DFT results

| compound | symmetry | case | method | remark | principal ¹³C hyperfine value (smallest in size) [MHz] | principal ¹³C hyperfine value (middle in size) [MHz] | principal ¹³C hyperfine value (largest in size) [MHz] | core-polarization part of the isotropic ¹³C hyperfine coupling [MHz] |
|---|---|---|---|---|---|---|---|---|
| C (carbon) | Fd-3m | substitutional Ir dopant, charge 0, spin 1/2, about C3v symmetry, nucleus: C with 4 C at 1.54 to 1.56 Å, 3.08 Å from the atom with the most spin, mean of 3 alike | HSE06 | - | 7.56 | 7.71 | 9.50 | -0.06 |
| 4H-carborundum | - | S at the C position adjacent to a missing Si atom, 4H polytype, charge +1, spin 3/2, on the hexagonal site of Si and the quasi-cubic site of C, about Cs symmetry, nucleus: C with 3 Si at 1.84 to 1.85 Å, with the most spin, mean of 3 alike | HSE06 | a state with opposed spins is lower; the ground state is unsure | 13.3 | 13.4 | 77.0 | -24.4 |
| HfO₂ (hafnium(IV) oxide) | Pca2₁ | C at the O position adjacent to Zr at the Hf position, charge +1, spin 1/2, on the O site with 4 Hf at a mean 2.18 Å, about C1 symmetry, nucleus: C with 1 O at 1.43 Å, 3 Hf at 2.22 to 2.52 Å and 1 Zr at 2.25 Å, part of the defect and with the most spin | HSE06 | the electron may be partly the host's own | -5.35 | -10.2 | 181 | -72.5 |